Computed values

DFT (r2SCAN) predicts that NiSc in Pm-3m has a density ρ of 5.523 g/cc, a mean nearest-neighbour (NN) spacing of 2.725 angstrom, a unit cell dimension a of 3.147 angstrom and an avg. NN distance at the Sc site (8 neighbors) of 2.725 angstrom. When it is measured, a = 3.171 Å (CsCl type).
DFT (PBEsol) gives V5CoSi2 in P-4m2, #115 (+3.6% uniaxial strain along [110]) an atomic volume of 12.3 Å³/atom.
HSE06+D3(BJ) predicts that Ti3S4SeTe in P3m1, #156 (at 4 GPa) has a DOS near EF (about ±0.2 eV) of 0.210 states/eV per atom.
DFT (PBEsol) predicts that Cu3PSSe3 in Cm, #8 has a K0 of 80 GPa.
DFT (r2SCAN) predicts that TiWNiAl5 in P2 (+3% uniaxial strain along [010]) has a DOS near EF (about ±0.2 eV) of 0.595 states/eV per atom, a strain energy of 11.10 meV atom⁻¹ and a uniaxial normal stress (compression negative) of 7.878 GPa.
PET-OMat-S (machine-learned potential) predicts that Ti2RuRhCo2Al2 in P-4m2 has an atomic volume of 13.3 Å³/atom.
rev-vdW-DF2 gives GeAs2Te4 in R-3m (-1% uniaxial strain along [11-20]) a strain energy of 0.615 meV atom⁻¹ and a uniaxial normal stress (compression negative) of -0.708 GPa.
hybrid DFT (HSE06) predicts that silica (SiO2) in P6322, #182 (remark: doubtful) has a hole effective mass (harmonic mean over directions) of 1.601 m0.
DFT (LDA) predicts that UCo4Ga in F-43m, #216 has a DOS near EF (about ±0.2 eV) of 1.158 states/eV per atom.
mTASK gives ordered Hg0.75Zn0.25Se0.75Te0.25 in Pmm2, #25 (remark: doubtful: the gap is so narrow that the bands may be inverted) a hole effective mass (harmonic mean over directions) of 0.063 m0.
PET-OMat-S (machine-learned potential) gives ordered CoGe1.5Si0.5 in Aem2, #39 an E_form of -0.20 eV per atom.
DFT (r2SCAN) predicts that SrCu3Si4O12 in Im-3, #204 has a net magnetization of 0.15 μB/atom.
MACE-MPA-0 (machine-learned potential) gives ordered K0.5Li0.5NbS3 in R3, #146 (+3% biaxial strain in the (10-10) plane) an atomic volume of 27.1 Å³/atom.
HSE06+BSE gives monoclinic CaGe2O5 a n(589 nm) with excitonic effects of 1.895.
r²SCANh gives BaHfPb2O6 in P4mm, #99 a calculated direct band gap of 2.491 eV.
hybrid DFT (HSE06) predicts that Mg2CuHg3O6 in C2/m, #12 (remark: doubtful: it includes the strain energy of another functional's geometry) has an E_form of -1.11 eV per atom.
rMS-RPBEl predicts that Cr2FeGaN in P4/mmm, #123 (+1.2% biaxial strain in the (001) plane) has a net magnetization of 0.77 μB/atom.
EAM (force field) gives Pd2Pt13 in P-1, #2 an atomic volume of 15.0 Å³/atom.
PET-OMat-S (machine-learned potential) gives MgNiGa in I4mm, #107 a lowest zone-center optical phonon frequency (negative if imaginary) of 164.2 cm-1.
DFT (r2SCAN) gives ordered CaSn2Se1.5S1.5 in P2/m, #10 a K0 of 55 GPa.
DFT (r2SCAN) predicts that cadmium tin arsenide (CdSnAs2) in Ama2, #40 (-1.5% biaxial strain in the (001) plane) has a longest Sn bond length in the first coordination shell of 2.717 angstrom and a strain perpendicular to the (001) plane of 1.839 %.
DFT (r2SCAN) predicts that SrYAgSe3 in Cmcm, #63 (+0.5% biaxial strain in the (100) plane) has a calculated direct band gap of 1.980 eV.
r²SCAN+D3(BJ) gives ZrTiSnS6 in R3, #146 (-1% biaxial strain in the (0001) plane) an atomic volume of 21.4 Å³/atom.
DFT (PBEsol) predicts that MoPtAl in Cmmm, #65 (remark: without LO-TO splitting) has a highest optical phonon frequency at Γ of 336 cm-1.
optB88-vdW predicts that 4H-germanium in P63/mmc, #194 (+1.5% shear strain between [0001] and [11-20]) has a strain energy of 0.586 meV atom⁻¹ and a σ_shear of 0.525 GPa.
DFT (PBEsol) predicts that SrCoGaO6 in P-31m, #162 (remark: doubtful: two programs disagree under PBEsol) has a net magnetization of 0.24 μB/atom.
DFT (PBEsol) gives PuRu2 in P63/mmc, #194 a net magnetization of 1.37 μB/atom.
DFT (PBEsol) predicts that Fe3CoPt2 in P2/m, #10 (-2.4% biaxial strain in the (010) plane) has an atomic volume of 12.3 Å³/atom.
SevenNet-0 (machine-learned potential) predicts that Pt7Pb in Fm-3m, #225 (+1% biaxial strain in the (110) plane) has an atomic volume of 16.7 Å³/atom.
optB88-vdW predicts that PtIn4 in Im-3m, #229 has a lowest zone-center optical phonon frequency (negative if imaginary) of -25.27 cm-1.
r²SCAN+D3(BJ) predicts that Al5N2As2Sb in R3m, #160 has a DOS near EF (about ±0.2 eV) of 0.106 states/eV per atom.
DFT (PBEsol) predicts that YAlGeO5 in Pbam (+3% biaxial strain in the (010) plane) has a strain energy of 18.60 meV atom⁻¹ and an avg. in-plane stress (+ = tension) of 8.927 GPa.